Simulation summary

| Crystal | Symmetry | Case | Functional | Remark | Result | lab value |
|---|---|---|---|---|---|---|
| CsLaSTe | R3m | - | vdW-DF-C09 | - | theoretical largest energy gap near the Fermi level 1.603 eV; theoretical E$_{gap}$ (HOMO-LUMO) 1.603 eV | - |
| Li$_{4}$SSe | No. 123 | neutral selenium self-interstitial, 48-atom cell | DD-RSH-CAM | - | theoretical largest energy gap near the Fermi level 4.180 eV; theoretical E$_{gap}$ (HOMO-LUMO) 4.180 eV | - |
| hexagonal tungsten silicide | - | - | HSE06 | - | theoretical largest energy gap near the Fermi level 0.421 eV; theoretical E$_{gap}$ (HOMO-LUMO) 0.421 eV | WSi2 (hexagonal, P6222): band gap = 0.4 eV (film, from temperature dependence of resistivity, resistivity versus temperature) |
| Cd$_{4}$Zn$_{4}$SSe$_{7}$ | No. 6 | - | GW (G0W0 from r2SCAN) | - | theoretical largest energy gap near the Fermi level 1.755 eV; theoretical E$_{gap}$ (HOMO-LUMO) 1.755 eV | - |
| dichlorobis(hydrazine)manganese(II) | No. 12 | - | HSE06 | - | theoretical largest energy gap near the Fermi level 4.860 eV; theoretical E$_{gap}$ (HOMO-LUMO) 4.860 eV; max. atomic spin moment m$_{s}$ 4.505 μ_B | - |
| CaH$_{2}$ZnSiO$_{5}$ | No. 9 | - | LDA | - | theoretical largest energy gap near the Fermi level 3.621 eV; theoretical E$_{gap}$ (HOMO-LUMO) 3.621 eV | - |
| CuTa2O6 | P-1 | - | HSE06 | not the ground state; doubtful | theoretical largest energy gap near the Fermi level 3.495 eV | CuTa2O6 (phase not stated): band gap = 2.4 eV (approximate) |
| CaBi$_{2}$ZrO$_{6}$ | No. 146 | - | DD-r2SCANH+SOC | - | theoretical largest energy gap near the Fermi level 4.689 eV; theoretical E$_{gap}$ (HOMO-LUMO) 4.689 eV | - |